Calculated properties

formula; space group; case; experiment; theory; remark; result
Al2S3; C2/m; -; Al2S3 (α, P61): band gap = 4.1 eV (300 K); HSE06+D3(BJ); -; calculated lowest direct band-gap energy E_dir 3.255 eV
InAl2N3; I-4m2; -1.5% uniaxial strain along [110]; -; DFT-PBEsol; without LO-TO splitting; highest optical phonon frequency at Γ 722 cm-1